Computed values

| formula | space group | theory | permittivity at 633 nm (ε1) | permittivity at 633 nm (ε2) |
|---|---|---|---|---|
| Sn3Bi | Immm | r2SCAN+rVV10 | -33 | 19 |